Computed values

When a (010)-oriented orthorhombic Sc3Ni2Si3 surface (Cmcm) (terminated by 2 Sc, with 2 Si beneath) is calculated with r2SCAN, the surface energy γ is 1.31 J/m2.
When C28H22Cd3O20P4 (P-1) is calculated with r²SCAN+rVV10, the E_exf per unit area is 44.8 meV/Å², the E_exf is 25 meV atom⁻¹, the rigid-layer exfoliation energy is 56.1 meV/Å² and the single-layer ionisation potential is 6.34 eV.